Simulation summary

formula	case	functional	maximum local spin moment [μ_B]	strain energy E_s [meV per atom]	shearing stress [GPa]	lab value
rhombohedral BFO	applied [0001]–[11-20] shear of +1.8%	r²SCAN	3.878	0.413	0.580	unstrained BiFeO3 (R3c): ordered moment = 3.8 μB (for Fe, approximate)